Compound	Space group	Case	Functional	Remark	Result
amorphous In-Ga-Zn-O (In:Ga:Zn = 1:1:2)	-	In atom (bonded to 5 O; 2.65 Å from the defect) at interstitial H (charge +1; as a hydroxyl; nearest metals In at 2.5 Å, In at 2.6 Å, Zn at 2.7 Å, In at 2.8 Å and Zn at 2.8 Å)	r2SCAN	not checked against measurements; a learned potential made the glass; without the cell's charged background, about 0.2 eV higher per unit of positive charge; with the core hole its sign may differ	initial-state In 1s binding-energy shift (relative to its element's mean in the defect-free film) 0.16 eV; initial-state In 1s binding-energy shift (relative to the same atom without the defect) 0.09 eV
polar Pca2₁ ZrO$_{2}$ containing Sc on 18.8% of cation sites together with compensating O-site vacancies on 4.69% of O sites	-	zero stress, single Zr$_{26}$Sc$_{6}$O$_{61}$ SQS, single domain, axis 1 ∥ long axis, axis 3 ∥ P (fluorite reference)	r2SCAN	not checked against measurements; a more distorted form of the stress-free polar phase is lower	piezoelectric constant d31 15.1 pm/V; piezoelectric constant d32 -7.0 pm/V; piezoelectric constant d15 11.9 pm/V; piezoelectric constant d24 46.3 pm/V
amorphous HfO$_{2}$ with 6.7 OH/nm²	-	reaction O-H* + Hf(OtBu)4 → O-Hf(OtBu)3* + tBuOH (Hf(OtBu)4 = tetrakis(tert-butoxo)hafnium) at a full inhibitor layer of ethanol (bound by EtOH + OH* → C2H5O* + H2O; 5.9 per nm²), 1.19 nm² of surface per supercell	optB88-vdW//r2SCAN+rVV10	not checked against measurements; a lower path may exist; from a constrained structure, not a true saddle; one patch of a glass that a learned potential made	transition-state energy (relative to the separated reactants) 4.39 eV; shift of the transition-state energy by the inhibitor (inhibited less uninhibited surface, each at its best site) 6.44 eV
otherwise H-saturated Si(110)	-	reaction GeH3Cl(g) → GeH3* + Cl* (dissociative adsorption) at two bonded surface atoms (bare Si and bare Si), slab model with a 1.25 nm² lateral cell	r2SCAN+rVV10	-	zero-point correction to the activation barrier (from the adsorbed state) -0.01 eV; zero-point correction to the transition-state energy (relative to the separated reactants) 0.02 eV; zero-point correction to the adsorption energy before reaction 0.03 eV; zero-point correction to the reaction energy (from the separated reactants to the product) 0.04 eV
SiH3(NMe2) adsorbed on bare α-quartz SiO2(0001), closed by siloxane bridges	-	not dissociated, surface concentration 0.70E14 cm-2	r2SCAN+rVV10	not checked against measurements	adsorption energy (negative if bound) -0.43 eV
reaction Ir(MeCp)(chd)(g) + 9/4 CH3OH(g) → Ir(s) + 6 C2H4(g) + 9/4 CO(g)	-	chd: 1,3-cyclohexadiene	ωB97M-V with measured sublimation enthalpies	this method missed its lab check	reaction enthalpy at 298 K 3.21 eV
4H-SiC(0001) slab with every top-layer silicon atom terminated by one OH group	-	reaction O-H* + MoOCl4 → O-MoCl4(OH)*, supercell area 0.98 nm², p$_{gas}$ = 10 Pa	transition-state theory on r2SCAN+rVV10	this method missed its lab check on sticking probabilities; a lower path may exist; an electron probably moves on adsorption; on the hexagonally stacked one of this polytype's two terraces; with estimated vibrations	log10 of the prefactor of the reaction from the adsorbed state in s⁻¹ (250 °C) 11.2; log10 of the rate constant of the reaction from the adsorbed state in s⁻¹ (250 °C) -0.5
C$_{2}$H$_{5}$* dissociation into CH$_{3}$* and CH$_{2}$* on Ni(111)	-	-	r2SCAN+rVV10//rev-vdW-DF2	not checked against measurements	reaction energy (each species adsorbed separately) 0.05 eV
isolated Al$_{2}$O$_{3}$(-201) slab of 10 cation layers built from the θ phase (C2/m)	-	indexing cell: 11.8 × 2.9 × 5.6 Å, adsorbates: none	r2SCAN+rVV10	not checked against measurements	effective coordination number in cation layer 1 (counted from the surface, mean of both faces) 4.5; effective coordination number in cation layer 2 (counted from the surface, mean of both faces) 4.7; effective coordination number in cation layer 3 (counted from the surface, mean of both faces) 4.9; effective coordination number in cation layer 4 (counted from the surface, mean of both faces) 4.9; effective coordination number in cation layer 5 (counted from the surface, mean of both faces) 4.9
bare, unpassivated (110) RuAl	-	Ru atom (bonded to 7 C, and to 2 Al and 2 Ru of the surface) of intact adsorbed Ru(EtCp)2, at a coverage of 1.00/nm²	r2SCAN on r2SCAN+rVV10 geometries	partly dissociated, with a bond stretched by over 18%; at best metastable, as a reacted form is lower	Bader charge of Ru (ground state) -0.10 e; Bader charge of Ru (with the core hole, counting its charge) -0.31 e; adsorbate's gain of Bader electrons with the core hole (which overstates the charge transfer) 0.96
the reaction CH3NC(CH3)NC* → CH3CNCH3* + CN* on Cu(111)	-	-	r2SCAN+rVV10//rev-vdW-DF2	the same calculation in rev-vdW-DF2 missed its lab check	activation barrier from the adsorbed reactant 1.32 eV
a free-standing (011) film of 8 cation layers cut from polar orthorhombic (Pca21) Hf0.5Zr0.5O2	-	polar axis c, Hf and Zr in alternate planes, with 4 H2O taken up on each face per 37 Å² cell	one-shot HSE06 on r2SCAN+rVV10 orbitals and geometries	not checked against measurements; includes the effect of the field from its faces' net charge	excess energy per surface area (mean of both faces, relative to the crystal and free H2O at 0 K) -0.207 J/m²; energy relative to the bulk monoclinic (P21/c) phase and free H2O at 0 K 5.7 meV per cation
single Au atom on Se-deficient freestanding monolayer 1T-PtSe$_{2}$, one Se atom removed from the top surface	-	landing site when arriving from above	r2SCAN+rVV10	this method missed its lab check	height above the sheet's mid-plane 1.51 Å
2×1 reconstruction of the clean Si(001) surface	-	reaction Ga (adatom) + Si (top layer) → Ga (top layer) + Si (adatom) (an adatom's exchange into the top layer), slab model with a 2.36 nm² lateral cell	rev-vdW-DF2//r2SCAN+rVV10	not checked against measurements; a bare dimer is flat rather than buckled in some state	reaction energy 0.68 eV; reaction energy (to the product, at the best site found) 0.25 eV
conversion of adsorbed Al(CH$_{3}$)$_{2}$ and adsorbed NiCl$_{2}$ into adsorbed Al(CH$_{3}$)$_{2}$Cl and adsorbed NiCl on Al/Ni-terminated NiAl(110)	-	-	rev-vdW-DF2	this method puts whole depositions too far uphill	reaction energy (each species adsorbed separately) -0.04 eV
reaction Co(Cp)* → Co(cyclo[CCHCHCHCH])* + H* on Co/Si-terminated CoSi(100) precovered with 13.7 Si per nm²	-	slab area 1.17 × 10⁻¹⁴ cm² per cell	harmonic transition-state theory on RPBE//rev-vdW-DF2	the surface itself rearranges	log10 of the backward rate constant in s⁻¹ (300 °C, per site at unit coverages) -4.3
W (tungsten)	Im-3m, No. 229	random substitution of tungsten by silicon, defect-to-lattice-site ratio 3.0:100, frozen ions, orientationally averaged	LDA + Kubo-Greenwood on PBEsol geometries	not checked against measurements; spin-orbit coupling, which is left out, would probably raise it	residual resistivity 21.7 μΩ cm; residual resistivity per defect concentration 7.2 μΩ cm per % of sites
H atom transfer from adsorbed CHC to the Si-terminated Mo$_{5}$Si$_{3}$(110) surface, leaving C2*	-	-	harmonic transition-state theory on optB88-vdW//rev-vdW-DF2	the same calculation in rev-vdW-DF2 missed its lab check on barriers; the barrier may be far too high, as the path may not begin at the reactant's lowest pose	log10 of the forward rate constant in s⁻¹ (200 °C) -4.1; log10 of the forward rate constant in s⁻¹ (300 °C) -1.2; log10 of the forward rate constant in s⁻¹ (400 °C) 0.9; log10 of the backward rate constant in s⁻¹ (300 °C, per site at unit coverages) 6.2
the gas-phase reaction SiI3N(C(CH3)(NCH3))(CH3) → SiI2N(C(CH3)(NCH3))(CH3) + I	-	-	a collision-limit estimate on r2SCAN-D4//PBE0-D3(BJ) with Lindemann falloff	not checked against measurements	log10 of an upper bound on the rate constant in s⁻¹ (300 °C, in 100 Pa of N2) -5.2
Al3Sc	Pm-3m	free-standing 1.89 nm thick (111) film, 8 atomic layers, with 3.5 O atoms/nm² adsorbed in an ordered layer on the top face	PBEsol on rescaled r2SCAN geometries	this method missed its lab check on elements' work functions	work function (mean of the top and bottom faces) 4.31 eV
gaseous Al(nPr)Cl2⁻	-	doublet, anion of: dichloro(propyl)aluminium	ωB97X-D3(BJ)	-	Al-C distance (center to ligand) 1.995 Å; Al-Cl distance (center to ligand) 2.219 Å; C-Al-Cl angle 107 degrees; Cl-Al-Cl angle 107 degrees
single gas-phase pair of neutral Zr and Ru atoms	-	vs. E$_{cm}$, classical scattering on the repulsive part of V(r), lowest state found	scalar-relativistic LDA	not checked against measurements	momentum-transfer cross section (at 100 eV) 4.29 Å²; momentum-transfer cross section (at 300 eV) 2.94 Å²; momentum-transfer cross section (at 1000 eV) 1.73 Å²; momentum-transfer cross section (at 3000 eV) 0.913 Å²
single gas-phase pair of neutral Ne and Ba atoms	-	lowest of the calculated electronic states	scalar-relativistic r2SCAN	-	energy of the next electron configuration found above the lowest (1.6 Å apart) 0.63 eV; energy of the next electron configuration found above the lowest (1.8 Å apart) 0.61 eV; energy of the next electron configuration found above the lowest (2 Å apart) 0.55 eV; energy of the next electron configuration found above the lowest (2.2 Å apart) 0.51 eV; energy of the next electron configuration found above the lowest (2.4 Å apart) 0.47 eV; energy of the next electron configuration found above the lowest (2.6 Å apart) 0.46 eV
the gas-phase dissociation Hacac⁺ → CH3C(OH)CHCO + CH3⁺	-	parent molecule: acetylacetone (enol)	ωB97M-V//ωB97X-D3(BJ)	not checked against measurements	dissociation energy at 0 K 4.86 eV
an adlayer of CH3O on Rh(211)	-	1.07 nm² cell	rev-vdW-DF2	the surface itself rearranges; at best metastable in rev-vdW-DF2	mean formation energy per adsorbate (13.1 per nm², against CH4(g), H2O(g) and H2(g)) 1.65 eV
ZrSiO$_{4}$ (zirconium silicate)	I4$_{1}$/amd, No. 141	Si vacancy defect (Vac$_\text{Si}$), charge -1, spin 1/2, about C1 symmetry, nucleus: O with 1 Si at 1.63 Å and 2 Zr at 2.17 to 2.23 Å, 2.67 Å from the atom with the most spin	r2SCAN on HSE06 geometries	the state is in doubt	quadrupole coupling eQVzz/h of ¹⁷O -2.38 MHz; net spin on the atom (in its Voronoi cell) 0.020 electrons
[Co(SO$_{4}$)(H$_{2}$O)$_{5}$] (solvent: water)	-	octahedral, quartet, ligand bound by 1 sulfuryl O; ligand, in any protonation state: sulfate	B3LYP-D4/C-PCM with 12 explicit outer waters	-	mean bond length from Co to the ligand's sulfuryl O 2.111 Å; mean bond length from Co to water 2.140 Å; number of hydrogen bonds donated to the outer waters 7; number of hydrogen bonds accepted from the outer waters 9
anatase-type TiO$_{2}$–HfO$_{2}$ superlattice with (100) stacking	-	1 and 1 cation planes in turn, stress-free, space group P21/m, the ideal anatase cell's axes	PBEsol on r2SCAN+rVV10 geometries	this method missed its lab check	optical permittivity along a 5.14; optical permittivity along b 5.26; optical permittivity along c 4.89
N dangling bond bonded to three Ga in the Al$_{2}$O$_{3}$/GaN(0001) interfacial region	-	1.1 Å into the GaN from interface 2, the N face, (000-1), of GaN against Al2O3, total charge +1, reaction: among the atoms of N-H + H on an anion, a step that breaks N-H and O-H and forms N-H, Al-O and O-H	HISS	one path at one site in one model; a more direct path may be much lower; the reactants have a lower arrangement; not checked against measurements	forward barrier 1.03 eV
polar orthorhombic (Pca21) Hf0.5Zr0.5O2 with Ce on 6.25% of the cation sites	-	clamped to the polar phase's (111) plane at -2% biaxial strain, in its own lowest orientation, one quasi-random Hf15Zr15Ce2O64 cell	HSE06 on r2SCAN+rVV10 geometries	not checked against measurements	calculated band gap (counting any defect levels) 4.09 eV
MoSSe/MoSe$_{2}$ heterobilayer with AbA BaB stacking (MoSSe on top, S-Mo-Se from bottom to top)	-	site order bottom to top, uppercase = anion, coherently strained layers	r2SCAN+rVV10	not checked against measurements	calculated band gap 0.84 eV
wurtzite-structure Al$_{0.67}$Sc$_{0.33}$N with 8.33% of its cation sites occupied by Y	-	(0001) film, in-plane biaxial strain -1%, a single quasi-random Al$_{28}$Sc$_{16}$Y$_{4}$N$_{48}$ configuration	PBEsol	the same calculation in r2SCAN+rVV10 missed its lab check	optical permittivity perpendicular to c 5.67; optical permittivity along c 5.90